Calculated properties

According to ωB97M-V/SMD//B3LYP-D4, the first transition state in the aqueous cleavage of the Nb-N bond of NbO(OH)2-NHNbO(OH)2 (a cluster model of the oxidised surface of a nitride of Nb) by HF (3 further explicit waters, etchant at 1 mol/L, a path on which the metal first binds the new group; at this point: Nb-F forms and H transfer) (remark: the vibrations don't confirm a saddle) has a Nb-N Wiberg bond order (bond to the leaving group) of 0.46, an intrinsic atomic orbital charge on the central Nb of 1.84 e, an intrinsic atomic orbital charge on the leaving N of -0.96 e and a Nb-F Wiberg bond order (forming bond) of 0.04.
At the ωB97M-V/SMD//B3LYP-D4 level, the third transition state in the aqueous cleavage of the Nb-N bond of NbO(OH)2-NHNbO(OH)2 (a cluster model of the oxidised surface of a nitride of Nb) by H3PO4 (3 further explicit waters, etchant at 1 mol/L, a path on which the metal first binds the new group; at this point: Nb-O forms) shows a Nb-N Wiberg bond order (bond to the leaving group) of 0.51, an intrinsic atomic orbital charge on the central Nb of 1.82 e, an intrinsic atomic orbital charge on the leaving N of -0.95 e and a Nb-O Wiberg bond order (forming bond) of 0.08.